Calculated properties

PdAuSb2 (P-3m1), at 2 GPa / DFT (r2SCAN) / unit-cell parameter a: 4.258 Å / c: 5.550 Å / ρ: 10.42 g cm⁻³ / average nearest-neighbour interatomic distance: 2.760 Å